Formula & Space group & Method & E_f [eV atom⁻¹] \\
\hline
LiCoBr4 & I-4 & DFT-r2SCAN & -0.99 \\